Simulation summary

| Crystal | Symmetry | System | Method | Remark | Result |
|---|---|---|---|---|---|
| Ti | P6₃/mmc, hexagonal | Cu diffusion via vacancies, substituting for Ti, as a complex with a vacant Ti site | RPBE on r²SCAN geometries | not checked against measurements | activation energy for migration within the (001) plane 0.76 eV; Em (3D), upper bound 0.93 eV; maximum saddle-point energy of the dopant-moving jumps, with the lowest dopant–vacancy pair as zero 0.76 eV; solute–vacancy binding enthalpy at 0 K (positive when the pair is bound) 0.06 eV |
| product complex of the vapor-phase ligand redistribution MoF₆ + Al(CH₃)₃ → Mo(CH₃)F₅ + Al(CH₃)₂F | - | S = 0 | ωB97X-D3(BJ) | - | r_Mo–F (bond cleaved in the reaction) 2.10 Å; MBO(Mo–F) for the bond broken during the reaction 0.42; r_Al–C (bond cleaved in the reaction) 4.23 Å; MBO(Al–C) for the bond broken during the reaction 0.00; Mo–C distance (bond formed in the reaction) 2.12 Å; Mayer bond order (MBO) of the Mo–C bond created during the reaction 1.11 |
| a-SiO₂ (4.1 OH/nm²) | - | reaction O-H* + Hf(OiPr)4 → O-Hf(OiPr)3* + iPrOH (Hf(OiPr)4 = tetraisopropoxohafnium), 10 Pa gas pressure, 1.45 nm² cell | transition-state theory on HSE06-D3(BJ)//r²SCAN+rVV10 | r2SCAN+rVV10 missed its lab check on sticking probabilities; a lower path may exist; one patch of a glass that a learned potential made; the slab has a lower form | Arrhenius Ea of the reaction from the adsorbed state at 250 °C 0.33 eV; log10(k/s⁻¹) from the adsorbed state at 250 °C 9.0; log10 of the back-reaction rate constant in s⁻¹ at 250 °C 5.1; log10 of the probability of reaction per gas-surface collision at 250 °C 0.0 |
| AlP | F-43m | slip by 1/2[1-10] on (111), in the shuffle set | HSE06 on r²SCAN geometries | not checked against measurements | γus (normal and lateral relaxation) 1260 mJ/m² |